DFT results

Formula  System  Method  Remark  Result
rutile GeO2  Zn-for-Ge substitution (Zn_Ge), using elemental reference phases for the atomic chemical potentials  r2SCAN with HSE06 band edges  not checked against measurements  formation energy for EF in the middle of the band gap 3.51 eV; favoured charge state with the Fermi energy at the middle of the band gap -2 e
gas-phase dissociation CoCp(CO)(N2) → Co(CO)(N2) + Cp  -  B2GP-PLYP-D3(BJ)//ωB97X-D3(BJ)  not checked against measurements; a ground state's spin is unsure; spin-contaminated  dissociation energy at 0 K 3.21 eV
the gas-phase ion-pair formation e⁻ + RuF2(CO) → RuF2⁻ + CO⁺ + e⁻  -  CCSD(T)//ωB97X-D3(BJ)  not checked against measurements  0 K thermochemical threshold energy 12.92 eV
SiH2I2 + SiCl2 → SiHCl2SiHI2 (insertion, gas phase)  -  CCSD(T)//ωB97X-D3(BJ)  -  ΔrH(298 K) -145.2 kJ mol⁻¹